Fe2CoNi (P4/mmm, no. 123), -1.5% uniaxial strain along [100] by PBE (remark: doubtful: it includes the strain energy of another functional's geometry) -> energy relative to the unstrained cell 4.808 meV/atom
Ti4AlC2As (P-6m2), +3% uniaxial strain along [1-100] by MACE-MPA-0 (machine-learned potential) -> energy relative to the unstrained cell 7.836 meV/atom, uniaxial stress, positive in tension 6.165 GPa